Calculations on the reaction HBpin → B(pin)* + H* (HBpin = pinacolborane) on bare TiN(100) surface (at a gas pressure of 10 Pa, in a 1.16 nm² simulation cell) with transition-state theory on rev-vdW-DF2//r2SCAN+rVV10 (remark: this method missed its lab check on sticking probabilities; the product can fall back, so it assumes a further step that takes 1 s; with estimated vibrations) yield a log10 of the net rate per site in s⁻¹, ignoring competing reactions (150 °C) of -8.5, a log10 of the net rate per site in s⁻¹, ignoring competing reactions (250 °C) of -7.5, a log10 of the net rate per site in s⁻¹, ignoring competing reactions (350 °C) of -8.3 and a log10 of the net rate per site in s⁻¹, ignoring competing reactions (450 °C) of -8.9.

With PBEsol on r2SCAN geometries, we obtain for the model's only Al atom bonded to five O and one N in the amorphous Al2O3 in a stack of amorphous Al2O3 capacitor with TaN(001) electrodes and 4.8 excess O atoms per nm² (remark: atoms' shifts narrowly missed their lab check; one small model of the interface; the stack has a lower, rebuilt form; the shift's zero is unsure by a few tenths of an eV; the frozen core made Al's shifts 12% off in test molecules) an initial-state Al 2p binding-energy shift (relative to the mean line 3 to 5.5 Å from the metal in the amorphous Al2O3) of 0.09 eV.

With harmonic transition-state theory on rev-vdW-DF2, we obtain for the reaction Pt(MeCp)(CH3)3* → Pt(MeCp)(CH3)2* + CH3* on Si-terminated PtSi(011) (axes b < a < c) (remark: this method missed its lab check on barriers) a log10 of the forward rate constant in s⁻¹ (200 °C) of 6.9, a log10 of the forward rate constant in s⁻¹ (300 °C) of 7.9, a log10 of the forward rate constant in s⁻¹ (400 °C) of 8.7, a log10 of the backward rate constant in s⁻¹ (300 °C, per site at unit coverages) of -16.3 and a log10 of the reaction probability per collision from the gas (300 °C) of -1.8.

Calculations on a free-standing (110) film of 6 cation layers cut from tetragonal (P42/nmc) HfO2 (indexed on a 3.6 × 3.6 × 5.2 Å cell, at -1.5% biaxial strain, bare) with one-shot HSE06 on r2SCAN+rVV10 orbitals and geometries (remark: not checked against measurements; it may have no barrier to the lower form; only metastable; the k-mesh can miss a band edge) yield an electron affinity (from the bulk band edge, mean of both faces) of 2.84 eV.

Calculations on the reaction Ge-S + H2O → Ge-OH + H-S of one molecule with one Ge-S bond in GeS2 with an amorphous structure (one site chosen for a low-lying TS, d(Ge–S) = 2.15 Å, ∠Ge–S–Ge = 105°, 3 S on the attacked Ge, 2 Ge on the leaving S) with PBE0-D3(BJ) on r2SCAN+rVV10 geometries (remark: barely checked against measurements; a learned potential made the glass; probably about 0.2 eV too low, to judge by coupled cluster on molecules; the attacked bond doesn't fully break) yield a transition-state energy (relative to the free gas and the empty glass) of -0.19 eV and an activation barrier (from the molecule's lowest state beside the bond) of 1.22 eV.

With DD-r2SCAN, we obtain for a mercury-for-silicon substitution in alpha-quartz SiO2 (P3221) (total magnetization (μB): 1 for q = -1, 0 for q = -2, metastable minimum for q = -2) a mass-weighted displacement ΔQ between the charge states (-1/-2) of 4.43 amu^½ Å and a largest displacement of an atom between the charge states (-1/-2) of 0.27 Å.

Calculations on an O vacancy near the interfaces of HfO2 over SiO2 on Si(001) (0.7 Å into the amorphous SiO2 from interface 1, the upper (001) face of Si against SiO2, total charge 0, reaction: Si-Si + HF → Si-F + H-Si) with HISS + transition-state theory with a kT/h prefactor (remark: one path at one site in one model; an end point may not be fully relaxed; not checked against measurements) yield a log10 of the zero-point-corrected reverse rate per second (at 125 °C) of -25.3 and a log10 of the zero-point-corrected reverse rate per second (at 400 °C) of -9.4.

With PBEsol, we obtain for Pca2₁ Hf0.5Zr0.5O2 with 12.5% Sm on cation sites, compensated by vacancies on 3.12% of O sites (zero external stress, one Hf14Zr14Sm4O62 SQS supercell, one domain, index 1 for the long axis and 3 for the polar axis, pointing along P relative to fluorite) (remark: not checked against measurements; the polar phase is strongly distorted; functionals disagree widely) a piezoelectric constant e33 of 0.30 C/m².